Within HSE06, Cs2KNaS2 (Ibam) is found to have a theoretical E_gap of 3.5 eV.
Within HSE06, NiPd2Pt5 (I4/mmm) is found to have a theoretical E_gap of 0.0 eV.
Within HSE06, Rb3NaCr2O8 (P-3m1) is found to have a theoretical E_gap of 4.5 eV.
Hf6Co5Ru (Immm) was studied in r²SCAN, where its theoretical E_gap equals 0.0 eV.